Calculated properties

We ran DD-r2SCAN on Na incorporated on the Hf sublattice in monoclinic HfO$_2$ (spin state with total moment 1 μB for defect charge 0 and 0 μB for defect charge -1, metastable form of the defect at charge 0) (remark: such barriers missed their lab check, and real ones can be far lower) and found that its classical e⁻ capture barrier (CCD curve crossing, q$_{initial}$ = 0) is 2.49 eV.